## DyCsSb2Te5 in Pnma
r2SCAN+rVV10 results
ρ_calc: 5.82 g cm⁻³
energy above the convex hull of competing phases: 14 meV atom⁻¹

## GaSbTe in R-3m
r2SCAN+D4 results
volume: 32.5 Å3/atom

## Na2GeBrCl3 in Cm
r2SCAN+rVV10 results
volume: 25.6 Å3/atom

## CuNa2AsS4 in C2
r2SCAN results
E_form: -0.69 eV atom⁻¹

## VBO4 in I41/amd
HSE06 results
calculated minimum direct energy gap: 2.43 eV

## Ta4Sr3NaO12 in Im-3
r2SCAN results
minimum plasma energy over polarizations: 4.45 eV
ratio of the second-largest to the largest principal plasma energy: 1
total solar absorptance of a smooth, flat surface: 36 %
visible light transmittance of a film 10 nm thick: 96 %
negative of the ratio of the real to the imaginary part of the permittivity at 633 nm: 4.20
reflectance at 633 nm: 79 %

## Mn2Li4As3 in Imm2
r2SCAN results
incompressibility: 48 GPa

## GeTe2 in Ibam
r2SCAN+rVV10 results
E_form: 0.01 eV atom⁻¹

## InNb2Zr2 in P4/mmm
r2SCAN results
E_form: -0.15 eV atom⁻¹

## Cu2BaO4 in I41/a
the Bethe-Salpeter equation (on r2SCAN's bands) results
Bethe-Salpeter binding energy Eb of the first singlet exciton: 0.584 eV
E(first bright exciton) − E(S1): 289 meV
energy difference ΔE between the first non-dark singlet state and the lowest singlet state: 289 meV
total oscillator strength of the lowest bright exciton: 0.13 per nm³
f_osc (first bright exciton, optimal polarization): 0.2 per nm³
energy of the lowest singlet exciton relative to the lowest triplet: 313.5 meV

## V3Fe2NaO8 in P43212
r2SCAN+U results
E_form: -2.18 eV atom⁻¹

## AlSc3La4O12 in P-1
DD-RSH-CAM with spin-orbit coupling results
calculated VBM–CBM gap: 7.14 eV

## Os5PtB4 in P-6m2
r2SCAN results
R(58.4 nm) from TDDFT: 38.8 %
R(30.4 nm) from TDDFT: 1.89 %
TD-DFT optical penetration depth δp at λ = 58.4 nm: 4.2 nm
TD-DFT optical penetration depth δp at λ = 30.4 nm: 18.0 nm

## AlPdGe in F-43m
r2SCAN results
total magnetic moment per atom: 0.00 μB/atom

## Ga2Mg2SeS4 in P-3m1
r2SCAN+rVV10 results
elastic shear modulus: 27 GPa
Young's modulus: 67 GPa

## ReW3TaHf in R3m
PBEsol results
E_form: -0.10 eV atom⁻¹